DFT results

KYTa2O7 in I-4m2; HSE06; theoretical bandgap energy: 3.73 eV
mercury(II) bromide in Pnma; HSE06; theoretical bandgap energy: 3.28 eV; vs observed: HgBr2 (Cmc21): band gap 3.5 eV
Gd2CTe in P63/mmc; r2SCAN; theoretical bandgap energy: 0.00 eV
LiUN2 in I41/amd; r2SCAN; theoretical bandgap energy: 0.56 eV